crystal; case; functional; computed largest eigenvalue gap in the neighborhood of the Fermi level [eV]; computed HOMO-LUMO energy gap ΔE_HL [eV]
WMoSSe3; sheet; DFT-PBEsol; 1.656; 1.656